Q: What does r²SCAN give for a Ga atom (bonded to 4 O; 2.32 Å from the defect) at interstitial H (charge -1; as H on metal; nearest metals Ga at 1.6 Å, Ga at 2.3 Å, Ga at 3.0 Å, Ga at 3.1 Å and Ga at 3.2 Å) in a-Ga$_{2}$O$_{3}$ (remark: not checked against measurements; a learned potential made the glass; usually not the lowest form at this charge; without the cell's charged background, about 0.2 eV higher per unit of positive charge; with the core hole its sign may differ)?
A: The initial-state contribution to the Ga 1s binding energy shift from the average over Ga atoms in the defect-free film is 0.00 eV and the initial-state Ga 1s core-level shift (CLS) from the same atom's binding energy in the pristine structure is 0.57 eV.